Calculated properties

C2 Si1 Ti4 (space group Cmcm)
functional: DFT-r2SCAN
imaginary part of the interband dielectric function at 0.5 eV: 49
imaginary part of the interband dielectric function at 0.75 eV: 35
imaginary part of the interband dielectric function at 1 eV: 26
imaginary part of the interband dielectric function at 1.25 eV: 20
imaginary part of the interband dielectric function at 1.5 eV: 16
imaginary part of the interband dielectric function at 2 eV: 16

Pd5Pt6In (space group Immm)
functional: DFT-r2SCAN
imaginary part of the interband dielectric function at 0.5 eV: 128
imaginary part of the interband dielectric function at 0.75 eV: 73
imaginary part of the interband dielectric function at 1 eV: 52
imaginary part of the interband dielectric function at 1.25 eV: 39
imaginary part of the interband dielectric function at 1.5 eV: 30
imaginary part of the interband dielectric function at 2 eV: 19